With GGA-PBEsol, we obtain for RbAgC2 [P4/mmm] a calculated E_g of 2.4 eV.
With r2SCAN+D3(BJ), we obtain for the (100) face of SnAg2STe2 [No. 36] (6.6 Å film) a calculated E_g of 1.2 eV.
With HSE, we obtain for the (010) face of CoFe4 [No. 69] (5.9 Å film) a calculated E_g of 0.0 eV.
With HSE03, we obtain for a slab cut parallel to the (100) plane of Ag6Pt5 (about 9 Å thick ({211} on the underlying cubic axes), with Ni for the outermost Pt) a calculated E_g of 0.0 eV.